First-principles data

Q: What does PET-OMat-S (machine-learned potential) give for GaAlAsP [Cm, #8] ([100] axis strained by +3%, remaining dimensions unchanged)?
A: The strain energy is 8.126 meV atom⁻¹ and the stress along the uniaxial loading direction (positive for tension) is 3.829 GPa.

Q: What does Tersoff (force field) give for C₅Si [P3m1, #156] ((0001)-plane biaxial strain: +1.5%) (remark: doubtful: it relaxed to a cell whose proportions differ from the given one's by over 8%)?
A: The strain energy is 59.78 meV atom⁻¹ and the average in-plane stress (tensile positive) is 53.48 GPa.

Q: What does PET-OMat-S (machine-learned potential) give for an isolated sheet of NbWS₂Se₂ (in-plane strain: +1.5%, biaxial)?
A: The strain energy is 5.422 meV atom⁻¹ and the avg. in-plane σ_2D (tension > 0) is 1.797 N/m.

Q: What does PBEsol give for BaSrHfSnO₆ [P4₂/mmc, #131] ((001)-plane biaxial strain: -1.5%)?
A: The strain energy is 7.901 meV atom⁻¹ and the average in-plane stress (tensile positive) is -6.013 GPa.